According to r2SCAN meta-GGA, tetragonal Hf₃Fe₂Ru (P4/mmm) has a mean Bader charge (Hf) of 1.37 e, a mean Bader charge (Fe) of -1.25 e and a mean Bader charge (Ru) of -1.61 e. At the r2SCAN meta-GGA level, triclinic Li₂Ba₂Pb₇(P₄O₁₃)₂(P₂O₇)₂ (P1̄) shows a quadrupole coupling size (Ba) of 45.9 MHz and a highest NQR line (Ba) of 23.6 MHz. According to r2SCAN meta-GGA, orthorhombic ScHf₂Sb (Cmcm) has a wavelength (dip in reflectance) of 520 nm and a reflectance (dip in reflectance) of 41 %. At the r²SCAN + spin-orbit coupling level, tetragonal NbMnRh₆ (P4/mmm) shows a magnetic anisotropy constant of 0.61 MJ/m³ and a magnetic anisotropy energy of 0.43 meV per magnetic atom.